First-principles data

At the r²SCAN+D4 level, AuAsTe (#29) shows a formation enthalpy of -0.03 eV atom⁻¹.
At the r²SCAN with spin-orbit coupling level, NaCl-type SnS shows an electronic band gap (r2SCAN meta-GGA, SOC included) of 0.16 eV and a topologically nontrivial band gap (r2SCAN) of 0.16 eV.
At the r²SCAN, averaged at 300 K level, defect chalcopyrite ZnIn₂Se₄ shows an average hole effective mass of 0.67 mₑ.
According to r2SCAN, Sr2NbMoO6 (Fm-3m) has an average volume per atom of 13.1 Å³ per atom.
According to PBEsol, MgHfH₄ (#123) has a phonon-limited TCR at 300 K of 0.42 % per K.
At the r2SCAN level, Na2MgSiO4 (Pc) shows a formation enthalpy of -2.67 eV atom⁻¹.
At the PBE, for the best-conducting or the mean polarisation level, ZrSiTe (P4/nmm) (wavelength: 633, thickness: 10) shows a lowest plasmon resonance energy (max-conductivity or avg. polarization) of 16.98 eV.
According to HSE06, Cd₃SiO₅ (#160) has an average volume per atom of 17.2 Å³ per atom.